Computed values

When ordered BaIn0.5Al1.5 (No. 8) is calculated with GGA-PBEsol, the mean bond length between the Al site and its 4 nearest neighbours is 2.850 Å.
We ran r²SCAN on ordered AlP0.625Sb0.375 (No. 6) and found that its mean bond length between the Al site and its 4 nearest neighbours is 2.488 Å.
We ran HSE on AgZnAlS3 (No. 8) and found that its mean bond length between the Al site and its 4 nearest neighbours is 2.275 Å.
We ran r²SCAN on InAl3P2Sb2 (No. 5) and found that its mean bond length between the Al site and its 4 nearest neighbours is 2.528 Å.